Calculated properties

Q: What does HSE06@PBE give for the (010) surface plane of gallium aluminum arsenide (Ga2AlAs3) (#44) (12.2 Å thick film)?
A: The computed band gap E_g is 1.6 eV.